First-principles data

G0W0 from r²SCAN gives RbMgHF₂ (P4/mmm) a calculated direct–fundamental quasiparticle gap difference (G₀W₀, electron–hole interaction neglected) of 0.12 eV. G0W0 from r²SCAN predicts that zinc tungsten oxide (ZnWO₄) (P2/c) has a calculated direct–fundamental quasiparticle gap difference (G₀W₀, electron–hole interaction neglected) of 0.00 eV. G0W0 from r²SCAN predicts that potassium yttrium oxide (KYO₂) (P6₃/mmc) has a calculated direct–fundamental quasiparticle gap difference (G₀W₀, electron–hole interaction neglected) of 0.00 eV. G0W0 from r²SCAN predicts that NaSrLaBr6 (P3) has a calculated direct–fundamental quasiparticle gap difference (G₀W₀, electron–hole interaction neglected) of 0.07 eV. G0W0 from r²SCAN gives CNOF₅ (P1) a calculated direct–fundamental quasiparticle gap difference (G₀W₀, electron–hole interaction neglected) of 0.00 eV. G0W0 from r²SCAN gives cubic LaOF (F-43m) a calculated direct–fundamental quasiparticle gap difference (G₀W₀, electron–hole interaction neglected) of 0.00 eV. G0W0 from r²SCAN gives Si₃Cl₄F₄ (P1) a calculated direct–fundamental quasiparticle gap difference (G₀W₀, electron–hole interaction neglected) of 0.04 eV.